First-principles data

- (001)-oriented Lu2ZrO5 surface (Cmcm, #63), 10.7 Å film: HSE06 calculated Eg 4.49 eV